Calculated properties

| compound | case | functional | remark | spectral weight kept by the unfolded band (at the Fermi surface) [%] | share of the band on In (at the Fermi surface) [%] | share of the band on the replaced atom before doping (at the Fermi surface) [%] |
|---|---|---|---|---|---|---|
| MgZnO₂, Pmc2₁ phase, with 12.5% of Zn replaced by In (2.6 × 10^21 cm^-3) | ordered alloy, periodically repeated neutral dopants, lattice constants fixed at the undoped r2SCAN values, no SOC | TASK on r2SCAN geometries | not checked against measurements | 65 | 28 | 4.3 |